Σ17(223) grain boundary in Ir with H in hole 2 and C in hole 3 and P for its tight atom by PET-MAD (a learned potential) -> ΔE$_{seg}$ per defect -0.333 eV, grain boundary energy per unit area 0.661 J/m^2, grain boundary expansion 0.808 Å
Σ13(510) GB in Cu containing an interstitial S impurity in cavity 3 by PET-MAD (a learned potential) -> ΔE$_{seg}$ per defect -1.06 eV, grain boundary energy per unit area 0.41 J/m^2, grain boundary expansion 0.742 Å
Σ11(113) iridium grain boundary containing interstitial carbon at position 1 in a 2-fold supercell by PET-MAD (a learned potential) -> ΔE$_{seg}$ per defect -0.544 eV, grain boundary energy per unit area 0.0968 J/m^2, grain boundary expansion 0.309 Å
a Σ11(113) grain boundary in Rh with Si for its roomy atom by r2SCAN meta-GGA -> ΔE$_{seg}$ per defect -0.358 eV, grain boundary expansion 1.01 Å
a Σ5(310) grain boundary in Cu with its roomy atom taken out by r²SCAN (relaxing) -> ΔE$_{seg}$ per defect 0.206 eV, grain boundary expansion 0.926 Å, specific resistance γ$_{R}$ 0.3548 fΩ m²
Σ5(210) grain boundary in cobalt with carbon segregated to interstitial site 1 by PET-OMATPES (a learned potential) -> ΔE$_{seg}$ per defect -0.78 eV, grain boundary energy per unit area 0.591 J/m^2, grain boundary expansion 0.354 Å
a Σ3(112) grain boundary in Mo with C in hole 1 and S in hole 2, in a 3-fold cell by PET-MAD (a learned potential) -> ΔE$_{seg}$ per defect -0.352 eV, grain boundary energy per unit area 0.276 J/m^2, grain boundary expansion 0.562 Å
Mo Σ3(112) CSL boundary with C solute in interstitial void no. 1 (2-fold simulation cell) by PET-MAD (a learned potential, grain ang: 20, relaxed ang: 14) -> ΔE$_{seg}$ per defect -1.28 eV, grain boundary energy per unit area -0.252 J/m^2, grain boundary expansion 0.295 Å
a (11-22) grain boundary in Ru with C in hole 1 and C for its roomy atom by PET-MAD (a learned potential) -> ΔE$_{seg}$ per defect 0.227 eV, grain boundary expansion 0.709 Å
Rh Σ5(210) grain boundary co-doped with one B atom in void 1 and one P atom in place of Rh at the roomy site by PET-MAD (a learned potential, grain ang: 16, relaxed ang: 12) -> ΔE$_{seg}$ per defect -1.30 eV, grain boundary expansion 1.42 Å
(10$\bar{1}$1) GB in Ru with interstitial C at site 1 and S substituting for Ru at the compressed site by PET-MAD (a learned potential) -> ΔE$_{seg}$ per defect -0.233 eV, grain boundary energy per unit area -0.169 J/m^2, grain boundary expansion 1.32 Å
C-doped Rh Σ11(113) GB (interstitial site 1) by r2SCAN meta-GGA -> ΔE$_{seg}$ per defect -0.0937 eV, grain boundary energy per unit area 0.376 J/m^2, grain boundary expansion 0.526 Å, specific resistance γ$_{R}$ 0.4242 fΩ m²